Computed values

Calculations on Zr₂AgAl (Pmm2) (in the Zr₂AgIn lattice) with DFT (r2SCAN) yield a DOS near E_F (about ±0.2 eV) of 0.682 states/eV per atom, a Fermi velocity averaged over the Fermi surface of 3.277 10⁵ m/s, a Drude plasma energy ħω_p averaged over directions of 3.437 eV and a direction-averaged resistivity scaling figure of merit (ρ_0λ) of 16.38 10⁻¹⁶ Ω m².
Calculations on BaLaPd2P2 (P-3m1) (at 1.5 GPa) with HSEsol+SOC yield a DOS near E_F (about ±0.2 eV) of 0.206 states/eV per atom.
With DFT (r2SCAN), we obtain for CaNiGe (P4/nmm) a DOS near E_F (about ±0.2 eV) of 0.690 states/eV per atom.
Calculations on In4GaSb5 (R3m) with DFT (r2SCAN) yield a DOS near E_F (about ±0.2 eV) of 0.032 states/eV per atom, a G_VRH of 23.58 GPa, a Hill Young's modulus E_H of 60.22 GPa, an elastic stiffness coefficient c11 of 79.82 GPa, an elastic stiffness coefficient c12 of 29.21 GPa and an elastic stiffness coefficient c13 of 24.77 GPa.
Calculations on MgLaSn (I4/mmm) with hybrid DFT (HSE06) (remark: doubtful: the average over energy may be far from the value at the Fermi level itself, and can even change the other way) yield a DOS near E_F (about ±0.2 eV) of 0.421 states/eV per atom.
With rev-vdW-DF2, we obtain for dinickel boride (I4/mcm) (+2% equibiaxial strain in (001), other strain components zero) a DOS near E_F (about ±0.2 eV) of 0.661 states/eV per atom.
With r2SCAN+rVV10+SOC, we obtain for VWS₂Te₂ (P6̄m2) a DOS near E_F (about ±0.2 eV) of 0.453 states/eV per atom, a highest spin moment of any atom of 1.270 μB and a magnitude of the largest atomic orbital magnetic moment of 0.012 μB.
With r2SCAN+SOC, we obtain for SrRhGa (P4/nmm) (+1.5% equibiaxial strain in (001), other strain components zero) a DOS near E_F (about ±0.2 eV) of 0.225 states/eV per atom, an energy relative to the unstrained structure of 4.699 meV atom⁻¹ and a mean in-plane stress (negative in compression) of 2.203 GPa.
Calculations on Y3Au2Ga (P4/mmm) (+1.5% uniaxial strain along [100]) with hybrid DFT (HSE06) yield a DOS near E_F (about ±0.2 eV) of 0.441 states/eV per atom, an energy relative to the unstrained structure of 1.357 meV atom⁻¹ and a uniaxial normal stress (compression negative) of 1.243 GPa.
Calculations on Zn3Al5 (Cmmm) with hybrid DFT (HSE06) yield a DOS near E_F (about ±0.2 eV) of 0.286 states/eV per atom.
With hybrid DFT (HSE06), we obtain for NbVAu₂ (P4/mmm) (+0.75% equibiaxial strain in (110)) a DOS near E_F (about ±0.2 eV) of 0.625 states/eV per atom, a Fermi velocity averaged over the Fermi surface of 4.469 10⁵ m/s, an energy relative to the unstrained structure of -0.066 meV atom⁻¹ and a mean in-plane stress (negative in compression) of 0.817 GPa.
Calculations on NbWSiC₃ (P3m1) (-1.6% equibiaxial strain in (101̄0)) with r2SCAN+SOC yield a DOS near E_F (about ±0.2 eV) of 0.396 states/eV per atom, an energy relative to the unstrained structure of 9.212 meV atom⁻¹ and a mean in-plane stress (negative in compression) of -7.510 GPa.